We ran DFT-r2SCAN on a neutral O-site vacancy (VO) in barium iron oxide (BaFeO3) in R3m, No. 160 (O-rich growth conditions) and found that its formation enthalpy is 1.75 eV.